When Mg4CdHgS6 (P2/m, No. 10) is calculated with HSE06, the volume per atom is 18.6 Å^3/atom.
When TbPtP (F-43m, No. 216) is calculated with LDA (VWN), the density of states within about 0.2 eV of the Fermi energy is 3.233 states/eV per atom, the Fermi velocity averaged over the Fermi surface is 0.290 10⁵ m/s, the near-E_F spin polarization is -99.37 % and the maximum spin magnetic moment on a single atom is 5.939 Bohr magnetons.
We ran LDA on semseyite (Pb9Sb8S21) (remark: doubtful: it includes the strain energy of another functional's geometry) and found that its formation energy from the elements is -0.45 eV per atom.
When Ag2InSbSe4 (I-4m2) (+0.5% biaxial strain in the (001) plane) is calculated with PBEsol, the volume per atom is 22.3 Å^3/atom.
We ran LDA on CsPbCO3H (P-6m2, No. 187) (at p = 3 GPa) and found that its calculated direct gap E_g,dir is 0.594 eV.
We ran LDA on ZrTaS2Te2 (P3m1, No. 156) (uniaxial strain ε = -3.6% along [1-100]) and found that its density of states within about 0.2 eV of the Fermi energy is 0.589 states/eV per atom.
We ran HSE06 on Pb4Mg2Se5Te (P-3m1, No. 164) (+1.2% isotropic strain within the (11-20) plane) and found that its (11-20) out-of-plane strain is -0.984 %.
When fergusonite lutetium niobate is calculated with r2SCAN, the formation energy from the elements is -3.48 eV per atom.
We ran rSCAN on KBe2BO3F2 (R32, No. 155) (R32 phase prior to relaxation) (remark: doubtful: it includes the strain energy of another functional's geometry) and found that its relative energy E_rel (reference: R-3c structure) is 0.010 meV/atom.
Measurements on unstrained CuGaTe2 (chalcopyrite, I-42d) find a band gap of 1.2 eV (300 K). When chalcopyrite CuGaTe2 (I-42d) (-0.5% uniaxial strain along [110]) is calculated with evGW@r²SCAN, the calculated VBM–CBM gap is 1.17 eV.
We ran PET-OMat-S (machine-learned potential) on SnWS4 (Pmma) (remark: doubtful: the cells may differ in a second way, such as a distortion that only some of them made, so their differences needn't come from the stated change) and found that its formation energy from the elements is -0.29 eV per atom.
When C2H12Ga2N2 (P21/c, No. 14) is calculated with vdW-DF-C09, the average electron effective mass is 1.02 m_e.